DFT results

MgZnIn4O8 in F-43m was studied in MACE-MPA-0 (machine-learned potential), where its shear modulus (Hill average) equals 55.33 GPa, its Young's modulus (Hill average) equals 145.3 GPa, its elastic constant C11 equals 183.8 GPa, its elastic constant C12 equals 102.8 GPa, its elastic constant C44 equals 68.18 GPa and its Poisson's ratio (Hill average) equals 0.313.